Calculated properties

PBEsol ΔSCF on r2SCAN+rVV10 geometries predicts that a surface Si atom (bonded to 3 Si, and to O of the adsorbate; level with the adsorbate-free surface's top heavy atom) beside reacted acetone (turned into C3H7O (with H from the slab, on Si)) on Si(111) surface with each outermost Si atom capped by one H atom (coverage 0.87 per nm²) (remark: other products may be lower) has a Si 2p3/2 binding energy (referenced to the vacuum level of the adsorbate-free surface, calibrated to one measured line) of 104.76 eV and a binding energy offset of the silicon 2p3/2 photoemission peak from the substrate's own peak of 0.63 eV.
DFT (LDA) gives a bilayer of ZrSSe (S-Zr-Se from the bottom) sliding from AbC AbC to AbC BcA stacking (sites lettered from the bottom, anions in capitals) (remark: not checked against measurements) a τ_max for interlayer sliding out of AbC AbC stacking of 641 MPa.
r2SCAN on HSE06 geometries predicts that the zinc-cadmium pair (Zn_Ga–Cd_Ga) in GaN (gallium(III) nitride) (charge 0, spin 1, about C1 symmetry, nucleus: N with 3 Ga at 1.94 to 1.95 Å and 1 Cd at 2.23 Å, 3.57 Å from the atom with the most spin) (remark: in a test radical the isotropic part was over 25% off the all-electron value) has an isotropic part of the nitrogen-14 hyperfine tensor of 9.00 MHz and a dipolar hyperfine coupling T of ¹⁴N (A∥ = A_iso + 2T) of 6.53 MHz.
HSE06 on r2SCAN geometries predicts that an O atom (bonded to 2 Ga at 1.76 to 1.78 Å) in amorphous Ga₂O₃ (defect-free, quenched sample 5) (remark: such values missed their lab check; a learned potential made the glass) has an oxygen-17 quadrupolar coupling C_Q of -6.49 MHz.
HSE06 (partly with r2SCAN force constants) + T-matrix gives a substitutional platinum impurity in Ge (germanium) (neutral) (remark: not checked against measurements; rough, as its electronic state depends on the k-points; rough, as an atom is too loosely held to be harmonic; the force constants are rough) a frequency of the lowest phonon-scattering resonance, sharp or broad, determined from scattering phase shifts of 0.33 THz.
RPBE//rev-vdW-DF2 predicts that the reaction Al(CH3CH(CH2)CH3)Cl* → AlCl* + CH3CH(CH2)CH3* on Al/Cu-terminated θ-CuAl2(101) has a forward barrier E_a,fwd, referenced to the adsorbed reactant of 0.80 eV.
a mean-field microkinetic model on RPBE//rev-vdW-DF2 (worse than guessing on published processes) gives thermal ALD of Ru on Ru(10-15) from Ru(C6H6)(chd), then CH3OH (doses: 10 Pa for 2 s then 100 Pa for 10 s, with 5 s purges, chd: 1,3-cyclohexadiene) (remark: this model missed its lab check; every site acts as a step edge in the model; the precursor already loosens a ligand as it lands; the model has no sink for the precursor's carbon, so any that stays limits growth; unlimited, CVD-like growth from an endless supply of gas, with solid C favoured; not yet steady) a net per-cycle Ru growth at 200 °C of 0.30 atoms/nm².
rev-vdW-DF2 gives an ordered monolayer of the thiol C6HF5S (R-SH → RS* + ½ H2, R = pentafluorophenyl) on pristine Cu(100) (remark: this kind of calculation missed its lab check; without the metal adatoms that real thiolates bind) a coverage Γ of lowest E per molecule (tested at 2.63, 3.16 and 3.94) of 3.94 molecules/nm².
DFT-HSE06 predicts that the phosphorus vacancy in GaP (gallium(III) phosphide) (net spin 0 μB at charge -1 and 1 μB at charge -2) (remark: one charge is never the lowest (negative U)) has a mass-weighted structural difference ΔQ = (Σ m_i ΔR_i²)^½ between charge states -1 and -2 of 3.44 amu^½ Å and a largest shift in atomic position between the relaxed -1 and -2 charge states of 0.20 Å.
r2SCAN+rVV10 predicts that the etch step (*Ge)2(*SiH)Ge• + HCl(g) → (*Ge)2(*SiH)GeCl + H(g) (the dangling bond taking Cl from HCl) on Si0.5Ge0.5(100)-(2×1), with one H on each dimer atom (1.22 nm² cell) (remark: its k-points omit Γ, so the gap may be too wide; one random arrangement of the alloy) has a slab HOMO energy vs. vacuum before the reaction step of -4.99 eV, a vacuum-referenced lowest unoccupied eigenvalue of the slab prior to the step of -4.10 eV and a highest occupied energy level of the slab relative to vacuum after the reaction step and removal of any gaseous product of -5.39 eV.
HSE06 on r2SCAN geometries predicts that an O atom (bonded to 4 Zn at 1.94 to 2.05 Å) in amorphous In-Zn-O with In:Zn = 1:3 (defect-free, quenched sample 7) (remark: such values missed their lab check; a learned potential made the glass) has an oxygen-17 quadrupolar coupling C_Q of 2.18 MHz.
RPBE//r2SCAN+rVV10 predicts that the removal of one surface atom as ZnCl2(g) on OH-bearing a-InGaZnO₄ + 6.9 HCl(ads)/nm² in a rearranged geometry (1.16 nm² cell) (remark: not checked against measurements; a rebuilt layer, which a real surface needn't reach; an upper bound; one patch of a glass that a learned potential made) has a removal energy at the easiest site found, with any ligands taken from the surface of 1.07 eV.
r2SCAN+rVV10 predicts that the TiN/AlN/TiN stack in short circuit ((0001)-oriented wurtzite film, Ti-terminated (111) electrodes) (8 cation planes thick, rock-salt TiN strained to fit the film, abrupt single-domain model, with 1 N added for each outermost cation at its top interface, polarized away from the top interface, at the interface that the polarization points toward) (remark: not checked against measurements; an electrode reconstructed; the film reconstructed here) has a distance between the film's outermost cation plane and the first electrode plane of 2.24 Å, a buckling Δz of the first electrode plane of 0.00 Å, a net Bader charge on the half of the electrode adjacent to the interface of 5.64 e/nm², an average Bader charge per N atom in the film's outermost N layer of -2.41 e and a furthest extent of the film's nitrogen beyond its last cation layer towards the electrode of -0.61 Å.
DFT-HSE06 gives vacancy-assisted diffusion of substitutional lanthanum on boron sites in zinc blende boron arsenide (path: the lowest for long-range travel, charge -3) (remark: not checked against measurements) a diffusion energy barrier of 3.30 eV, a ΔV_m (> 0 if the migration barrier rises under compression) of -2.0 Å^3, a minimum ∂E_m/∂ε_biax over orientations, (001) plane, tensile strain positive of -13 meV/%, a dE_m/dε for in-plane biaxial strain, (001) plane (ε > 0 in tension, max. over orientations) of 74 meV/%, a lowest (signed) strain coefficient of the migration energy among orientations, under uniaxial tension along [110] of -32 meV/% and a largest (most positive) strain coefficient of the migration energy among orientations, under uniaxial tension along [110] of 52 meV/%.
RPBE//rev-vdW-DF2 predicts that AlCl₂ on the (111) surface of iridium precovered with 4.8 AlCl species per nm² (1.03 nm² cell) (remark: the same calculation in rev-vdW-DF2 missed its lab check on clean surfaces) has a ΔE_f (vs. Al(s), HCl(g), H₂(g)) of -3.19 eV and a ΔE_ads relative to the clean surface (positive = weaker adsorption) of 0.12 eV.
DFT-HSE06 predicts that an O atom (bonded to 1 N at 1.36 Å and 2 Hf at 2.12 to 2.25 Å; bonded to the added N; 0.9 Å into the monoclinic HfO2 from the interface) at an O vacancy with added N (charge +2; spin moment 1 μB; 0.3 Å into the amorphous SiO2 from the interface) in a stack of monoclinic HfO₂(001) film on an amorphous SiO₂ substrate (remark: one small model of the interface; includes a wider rearrangement of the stack; atoms move off their sites) has a ground-state IAO charge of O of -0.40 e.